CoPt2Ni3Si6 (space group P4mm) (+1% biaxial strain in the (001) plane) was studied in SevenNet-l3i5 (machine-learned potential), where its strain energy equals 1.234 meV atom⁻¹ and its direction-averaged in-plane stress σ<sub>ip</sub> (positive for tension) equals 1.538 GPa.
NiFe (space group R-3m) (+1% biaxial strain in the (0001) plane) was studied in EAM (force field), where its strain energy equals 2.436 meV atom⁻¹ and its direction-averaged in-plane stress σ<sub>ip</sub> (positive for tension) equals 3.522 GPa.
Within LDA, demicheleite-(I) (BiSI) (-1.5% uniaxial strain along [100]) is found to have a strain energy of 0.970 meV atom⁻¹ and a uniaxial stress (tension positive) of -0.736 GPa.
Bi<sub>3</sub>Se<sub>4</sub> (space group R-3m, no. 166) (+1.6% uniaxial strain along [1-100]) was studied in PBE+D3(BJ) (remark: doubtful), where its strain energy equals -0.388 meV atom⁻¹.
monoclinic ZrMo<sub>2</sub>O<sub>8</sub> (space group C2/c, no. 15) (+2% uniaxial strain along [100], other dimensions held) was studied in PBE, where its strain energy equals 2.389 meV atom⁻¹ and its uniaxial stress (tension positive) equals 3.206 GPa.
Within PET-OMat-S (machine-learned potential), Fe<sub>5</sub>Co<sub>2</sub> (space group Fmmm, no. 69) (+2.4% biaxial strain in the (001) plane, other dimensions held) is found to have a strain energy of 14.94 meV atom⁻¹ and a direction-averaged in-plane stress σ<sub>ip</sub> (positive for tension) of 8.530 GPa.
Within PET-MAD-S 1.6 (machine-learned potential), BaSrHf2O6 (space group P4/mmm) (+0.8% biaxial strain in the (001) plane) is found to have a strain energy of 2.160 meV atom⁻¹ and a direction-averaged in-plane stress σ<sub>ip</sub> (positive for tension) of 2.982 GPa.
ScInYN3 (space group P-3m1) (-0.75% biaxial strain in the (0001) plane) was studied in MACE-MPA-0+D3(BJ) (machine-learned potential), where its strain energy equals 1.827 meV atom⁻¹ and its direction-averaged in-plane stress σ<sub>ip</sub> (positive for tension) equals -3.071 GPa.
Within PET-OMat-S+D3(BJ) (machine-learned potential), WMoO<sub>4</sub> (space group P-6m2, no. 187) (-3% biaxial strain in the (0001) plane) is found to have a strain energy of 49.98 meV atom⁻¹ and a direction-averaged in-plane stress σ<sub>ip</sub> (positive for tension) of -23.70 GPa.
MgTiO<sub>3</sub> (space group C2/m, no. 12) (+1.5% biaxial strain in the (001) plane) was studied in PBEsol, where its strain energy equals 3.924 meV atom⁻¹ and its direction-averaged in-plane stress σ<sub>ip</sub> (positive for tension) equals 3.896 GPa.
Within PET-MAD-S 1.6 (machine-learned potential), Hf<sub>2</sub>ZrRuN<sub>4</sub> (space group Pmmm, no. 47) (+1.6% biaxial strain in the (001) plane) is found to have a strain energy of 7.653 meV atom⁻¹ and a direction-averaged in-plane stress σ<sub>ip</sub> (positive for tension) of 6.728 GPa.
Within PET-OMAD-S (machine-learned potential), GeSi<sub>4</sub>C<sub>5</sub> (space group Cm, no. 8) (+1.5% uniaxial strain along [010]) is found to have a strain energy of 2.914 meV atom⁻¹ and a uniaxial stress (tension positive) of 5.871 GPa.
CdHgS<sub>2</sub> (space group P-4m2, no. 115) (-2.25% biaxial strain in the (001) plane) was studied in Stillinger-Weber (force field), where its strain energy equals 8.280 meV atom⁻¹ and its direction-averaged in-plane stress σ<sub>ip</sub> (positive for tension) equals -2.405 GPa.
Within rigid-ion Morse (force field), GeSiO<sub>4</sub> (space group P2<sub>1</sub>/c, no. 14) (+2.4% biaxial strain in the (010) plane, other dimensions held) is found to have a strain energy of 21.96 meV atom⁻¹ and a direction-averaged in-plane stress σ<sub>ip</sub> (positive for tension) of 15.64 GPa.
TaSbO<sub>5</sub> (space group P2/m, no. 10) (+2.4% biaxial strain in the (001) plane, other dimensions held) was studied in AM05 (remark: doubtful: it includes the strain energy of another functional's geometry), where its strain energy equals 37.63 meV atom⁻¹.
tetragonal HfO<sub>2</sub> (-3.6% biaxial strain in the (001) plane) was studied in PET-MAD-S 1.6+D3(BJ) (machine-learned potential), where its strain energy equals 57.98 meV atom⁻¹ and its direction-averaged in-plane stress σ<sub>ip</sub> (positive for tension) equals -24.52 GPa.
Within PET-OMAD-S (machine-learned potential), LuAlO<sub>3</sub> (space group P6<sub>3</sub>/mmc, no. 194) (-1.5% biaxial strain in the (10-10) plane) is found to have a strain energy of 5.354 meV atom⁻¹ and a direction-averaged in-plane stress σ<sub>ip</sub> (positive for tension) of -4.511 GPa.
WN (space group P6<sub>3</sub>mc, no. 186) (+3% biaxial strain in the (0001) plane) was studied in PET-OMAD-S (machine-learned potential), where its strain energy equals 19.05 meV atom⁻¹ and its direction-averaged in-plane stress σ<sub>ip</sub> (positive for tension) equals 8.194 GPa.
Ti<sub>8</sub>C<sub>5</sub> (space group R-3m, no. 166) (+1.5% biaxial strain in the (0001) plane) was studied in GFN1-xTB (tight binding), where its strain energy equals 5.861 meV atom⁻¹ and its direction-averaged in-plane stress σ<sub>ip</sub> (positive for tension) equals 4.988 GPa.
Within PBEsol, an isolated sheet of WSTe (-0.5% biaxial strain in its plane) is found to have a strain energy of 0.939 meV atom⁻¹ and an average in-plane stress σ<sub>2D</sub> (+ tensile, − compressive) of -0.744 N/m.
EuGaAl<sub>3</sub> (space group I-4m2, no. 119) (-2% biaxial strain in the (001) plane) was studied in SevenNet-l3i5 (machine-learned potential), where its strain energy equals 3.774 meV atom⁻¹ and its direction-averaged in-plane stress σ<sub>ip</sub> (positive for tension) equals -1.440 GPa.
SrCaCu2Sb2 (space group P-3m1) (-1% uniaxial strain along [0001]) was studied in PBE, where its strain energy equals 0.438 meV atom⁻¹ and its uniaxial stress (tension positive) equals -0.530 GPa.
CaRh<sub>2</sub>O<sub>4</sub> (space group Fd-3m, no. 227) (+4.5% shear strain between [001] and [110]) was studied in PET-OMat-S+D3(BJ) (machine-learned potential), where its strain energy equals 3.879 meV atom⁻¹ and its stress in shear equals 2.442 GPa.
CaCuP (space group P6<sub>3</sub>/mmc, no. 194) (-3% uniaxial strain along [0001]) was studied in PET-OMAD-S (machine-learned potential), where its strain energy equals 4.373 meV atom⁻¹ and its uniaxial stress (tension positive) equals -2.632 GPa.
Within PET-OMat-S (machine-learned potential), NiAs-type TiSb (space group P6<sub>3</sub>/mmc, no. 194) (+3% uniaxial strain along [0001], other dimensions held) is found to have a strain energy of 8.075 meV atom⁻¹ and a uniaxial stress (tension positive) of 3.829 GPa.
WFe (space group Cmmm, no. 65) (+2% uniaxial strain along [001], other dimensions held) was studied in EAM (force field), where its strain energy equals 5.999 meV atom⁻¹ and its uniaxial stress (tension positive) equals 6.830 GPa.
Au6SnGe (space group Pmm2) (-1.6% biaxial strain in the (001) plane) was studied in PBEsol (remark: doubtful), where its strain energy equals 2.644 meV atom⁻¹.
Within PBEsol, an isolated sheet of WS<sub>2</sub> (+3.2% uniaxial strain in its plane, at right angles to a shortest lattice vector, other dimensions held) is found to have a strain energy of 13.15 meV atom⁻¹ and an in-plane uniaxial stress (+ tensile, − compressive) of 4.456 N/m.
Within MACE-MPA-0 (machine-learned potential), Li<sub>2</sub>TaNbO<sub>6</sub> (space group R3, no. 146) (+0.75% biaxial strain in the (10-10) plane) is found to have a strain energy of 0.557 meV atom⁻¹ and a direction-averaged in-plane stress σ<sub>ip</sub> (positive for tension) of 0.998 GPa.
W2MoO9 (space group Cmmm) (+3.38% shear strain between [010] and [100]) was studied in PET-OMAD-S (machine-learned potential), where its strain energy equals 7.339 meV atom⁻¹ and its stress in shear equals 4.609 GPa.
Within LDA, HgZnSSe (space group R3m, no. 160) (+1.5% biaxial strain in the (0001) plane) is found to have a strain energy of 3.666 meV atom⁻¹ and a direction-averaged in-plane stress σ<sub>ip</sub> (positive for tension) of 1.674 GPa.
cubic Laves phase Au<sub>2</sub>Pb (+3.6% biaxial strain in the (110) plane, other dimensions held) was studied in r2SCAN (remark: doubtful), where its strain energy equals 31.65 meV atom⁻¹.